Simulation summary

W4Ta (space group R-3m); PET-OMat-S (machine-learned potential); average volume per atom 17 Å3/atom
2H-WSe2, +2.4% biaxial (0001) strain at constant perpendicular cell length; PBE+D3(BJ) (remark: doubtful); ε(0) 13 [experiment: unstrained WSe2 (P63/mmc): static permittivity 16 (in the basal plane)]
orthorhombic NaO (space group Immm), (010) in-plane biaxial strain of -1.2%; DFT (PBE); conduction-band effective mass 0.77 m0
monoclinic TiCl4 (space group P2/c); DFT-LDA (remark: doubtful); directional harmonic mean hole mass ⟨1/mh*⟩⁻¹ 0.973 m0
orthorhombic Sr2HfTiO6 (space group Pmm2), (001) in-plane biaxial strain of +1.5%; MACE-MPA-0 (machine-learned potential); average volume per atom 14 Å3/atom
trigonal GeSSe (space group P3m1); r2SCAN+D3(BJ); single-crystal elastic constant C33 32.35 GPa; single-crystal elastic constant C44 9.63 GPa
hexagonal CaZrTe3 (space group P63/mmc); PET-OMat-S (machine-learned potential) (remark: without LO-TO splitting); top zone-centre optical mode 228 cm^-1
trigonal ordered Ge0.75Si0.25 (space group P3m1), (0001) in-plane biaxial strain of +0.75%; DFT-LDA; lowest optical phonon frequency at Γ (imaginary shown as negative) 53.26 cm^-1